Simulation summary

Task: estimate the PBEsol ΔSCF on r2SCAN+rVV10 geometries result for a surface Ti atom (bonded to 5 N, and to F of the adsorbate; 0.1 Å below the adsorbate-free surface's top heavy atom) beside reacted hexafluoroacetylacetone (enol) (split into C5H2F5O2 (on Ti) and F (on Ti)) on bare TiN(100) (coverage 0.86 per nm²) (remark: its lab check passed, but had no case like this; other products may be lower).
Answer: Ti 2p3/2 relative binding energy (substrate line set to zero) 0.11 eV